GGA-PBEsol predicts that In4Al2NAs5 (P3m1) (-3% biaxial strain in the (0001) plane) has an E(ε) − E(0) of 18.12 meV atom⁻¹ and an average of the two in-plane principal stresses (tension taken as positive) of -4.014 GPa. r²SCAN gives Mg2Pt4B (Cmmm, No. 65) a unit-cell edge length a of 4.171 Å, a cell parameter along the b axis of 11.90 Å, a unit-cell edge length c of 4.210 Å, a volumetric mass density of 13.35 g/cm3, a mean nearest-neighbor separation of 2.298 Å and a minimum first-shell distance around B of 2.086 Å. OFR2 predicts that ordered Sn0.5Ge0.5Pb3 (Pmm2, No. 25) (at 1.5 GPa) has a near-Fermi-level density of states (DOS, window half-width ≈ 0.2 eV) of 0.254 states/eV per atom. r²SCAN predicts that Be3PbS4 (P-43m, No. 215) has a conduction-band effective mass of 0.65 m_e. MACE-MPA-0 (machine-learned potential) predicts that cubic dimagnesium germanide has a volume of 21.7 Å³ per atom. HSE gives Sr4Hf3O10 (I4/mmm, No. 139) (+1% biaxial strain in the (110) plane) a computed bandgap of 5.24 eV. PET-MAD-S 1.6 (machine-learned potential) gives Lu2SbTe (Fd-3m, No. 227) a compression modulus of 67 GPa. DSH gives SeO2 (Pmc21) (+2% biaxial strain in the (010) plane, other dimensions held) a computed bandgap of 6.34 eV.